DFT results

TiTaNb2 (F-43m) was studied in r²SCAN+SOC, where its DOS near E_F (about ±0.2 eV) equals 1.717 states/eV per atom and its ⟨v_F⟩ equals 4.113 10⁵ m/s.

Within PET-OMat-S (machine-learned potential), CdInPTe (R3m) is found to have a cell volume per atom of 31.0 Å^3/atom.